Ta3Mn8In (P3m1) | DFT-r2SCAN | V/N: 14.3 Å³ per atom